Computed values

Ta4SiSb2 (space group I4/mcm) was studied in r2SCAN, where its magnetic moment equals 0.0 μB/atom.
Within r²SCAN+rVV10, niobium oxytrifluoride (space group Cmcm) is found to have a volume of 13 Å³/atom.
Within HSE06, lead tellurite (space group I4mm) is found to have a computed band gap of 2.8 eV.
30-nm-thick germanium film containing 3×10²⁰ phosphorus atoms/cm³ on a wafer with 1×10¹⁷ aluminum atoms/cm³ after heat treatment at 800 °C for 15 seconds was studied in r²SCAN solubilities by mass action, with pair-diffusion equations, where its active dopant at the surface equals 7.36 10¹⁹ cm⁻³.